Computed values

Compound, Space group, System, Method, Remark, Calculated energy gap [eV]
AgSn, P6_3/mmc, -, PBEsol, -, 0.00
SnPt4S3Se7, P3m1, (0001) plane strained biaxially by -1.5%, HSE06+D3, -, 0.88
TaW3, Immm, (100) plane strained biaxially by -3%, r2SCAN, -, 0.00
C24H12B2N4S4, P-1, external pressure of 0.5 GPa, vdW-DF3-opt1, -, 0.56
Y5AgIn4, P4/mmm, -, HSE06, -, 0.00
SO2, I4_1/amd, -, rev-vdW-DF2, -, 0.00
Ti2NbN3, Immm, (010) plane strained biaxially by -3%, r2SCAN, -, 0.00
beta-MoSi2, -, under uniaxial strain of -3% in the [0001] direction, mBJ, doubtful: the gap is so narrow that the bands may be crossed or inverted, 0.09
HfMn2As2, I4/mmm, (110) plane strained biaxially by +1%, r2SCAN+SOC, -, 0.00
Hf6SnBi2, P-62m, -3% uniaxial strain along [0001], r2SCAN+D3(BJ), -, 0.00
C2H2N4O12, P2_1/c, (010) plane strained biaxially by -1.2%, DD-RSH-CAM, -, 9.34
La2Pd3CuGa4, P-4m2, -0.8% uniaxial strain along [100], PBEsol, -, 0.00
LuBiH2O2S2, Pm, -, HLE16, -, 3.00
Sr2LuFeO6, Fm-3m, -, mBJ, not the ground state, 1.33
Pb4ZnS2Se3, R-3m, -, r2SCAN, -, 0.48
Pb2SnO4, I4/mmm, with the lattice vectors of Ba2SnO4, DD-RSH-CAM, -, 3.50